[HSE06] ScAu2Ga4 [R-3m]: electronic DOS in a window of about ±0.2 eV centered on the Fermi energy = 0.232 states/eV per atom
[SG4] MgLa3O [Pm-3m]: lowest Γ-point phonon frequency excluding acoustic modes (imaginary reported as negative) = 78.25 cm-1
[MS0] Be5Pt [F-43m], -1.2% biaxial strain in the (001) plane: volume = 9 Å3/atom
[r2SCAN] PbGe2Te3 [Cm], +1% biaxial strain in the (001) plane: longest Te bond length in the first coordination shell = 3.660 Å, lattice strain perpendicular to the (001) planes = -0.760 %
[HSE06+D3(BJ)] ScBi2SbSe2Te4 [Pm, No. 6]: volume = 29 Å3/atom
[SCAN] Y2ZnAl [Amm2, No. 38]: electronic DOS in a window of about ±0.2 eV centered on the Fermi energy = 0.941 states/eV per atom, mean magnitude of the group velocity on the Fermi surface = 2.816 10⁵ m/s
[PBEsol] Zr2AgCu [P4mm, No. 99]: C13 = 106.2 GPa, C33 = 168.6 GPa, C44 = 71.89 GPa, Drude plasma energy ħω_p averaged over directions = 4.753 eV, ωp (basal plane) = 4.867 eV, bare c-axis plasma frequency ωp,c = 4.516 eV
[PBEsol+DMFT] NbBSe [R-3m], +0.75% uniaxial strain along [1-100]: highest long-lived on-site d-electron moment in the paramagnetic (PM) phase = 0.090 μ_B, largest instantaneous d-electron local moment = 1.681 μ_B, quasiparticle mass enhancement = 1.056